DFT results

According to r2SCAN, LiMgRhH6 (F-43m, cubic) has a magnetic moment of 0.00 μB per atom.
At the LDA level, Y2PtAs2 (P63mc, hexagonal) (compare: mixture) shows a volume in LDA of 20.78 Å³ per atom and a formation energy in LDA of -1.396 eV per atom.
At the r2SCAN+U level, NiIn2GeO6 (R3) shows a volume of 11.1 Å³ per atom.
According to r2SCAN, cubic CsGeI3 has a magnetic moment of 0.00 μB per atom.
At the r2SCAN+rVV10 level, FeCN3H6S2 (P-1, triclinic) shows a bulk modulus of 20 GPa.
At the r2SCAN+rVV10 level, Bi2SiTe5 (R-3m, rhombohedral) shows a calculated band gap of 0.00 eV.
According to G0W0 with spin-orbit coupling, NaBaSb (P-62m, hexagonal) has a calculated band gap of 1.61 eV.
According to PBEsol+DMFT at 600 K, paramagnetic, RuOs2O6 (P42/mnm, tetragonal) (double counting: following, bands: pbesol, kelvin: 600) has a paramagnet's gap by DMFT of 0.0 eV, a mass enhancement by DMFT of 1.05, an electronic heat capacity coefficient γ by DMFT, per formula unit of 15.9 mJ/(mol K²), a paramagnet's largest lasting local moment along one axis by DMFT of 0.17 μB and a largest instantaneous local moment along one axis by DMFT of 1.37 μB.
At the r2SCAN level, ordered Mg0.25Zn0.75S (R3m, rhombohedral) shows a density of 3.70 g/cm³, an energy above competing phases of 54 meV/atom and a cohesive energy of 3.34 eV/atom.
At the r2SCAN+rVV10 level, SrPd2Bi (Pmmn, orthorhombic) shows a magnetic moment of 0.00 μB per atom.
According to HSE06, B2N2Se (P2, monoclinic) has a calculated band gap of 2.35 eV.
According to HSE06, LiCaAs (Pnma, orthorhombic) has a calculated band gap of 1.79 eV.